the indium gallium selenide InGaSe2 in P2/m, #10 was studied in TPSS, where its mean density of states in a window of roughly ±0.4 eV centred on E_F equals 0.368 states/eV per atom.

Within DFT (PBE), sulfur substituting for nitrogen (site 5 of 8) in GeSi2N4 in Pm, #6 (1/16 substitution) is found to have a lattice constant a of 7.711 Å, a b-axis lattice constant of 2.982 Å, a lattice parameter c of 7.903 Å, a mean distance between the dopant and its 3 nearest neighbours of 2.297 Å and a relative change in volume per atom of 1.491 %.

The (110) surface of Ru2PtNi2Al5 in P4/mmm (8.5 Å film) was studied in r2SCAN meta-GGA, where its WF equals 4.81 eV.

Within DFT-LDA, a slab model of the (100) surface of In2NP (thickness ≈ 8 Å, indices referred to the ordered cell, As substituted for the outermost P) is found to have an E_vac − E_VBM of 5.43 eV.

Within MACE-MPA-0 (machine-learned potential), SiGe3O8 in P3, #143 is found to have a formation energy per atom of -2.06 eV atom⁻¹.

A neutral Bi vacancy (site 3 of 3) in PtBi2 in P31m (27-atom cell) was studied in r2SCAN meta-GGA, where its average nearest-neighbor outward relaxation at the defect site equals 0.100 Å and its largest host-atom relaxation distance equals 0.173 Å.

Cu3NF3 in Pm-3m, #221 was studied in DFT (PBEsol), where its lattice constant a equals 4.148 Å.

A slab model of the (0001) surface of Ti (titanium) (~12 Å thick, outermost Ti replaced by Zr) was studied in DFT (PBEsol), where its mean distance to the closest neighbouring atom equals 2.686 Å, its thickness d from the bottommost to the topmost atom equals 11.26 Å and its separation between a replacement atom and the closest atom in the rest of the thin film equals 2.816 Å.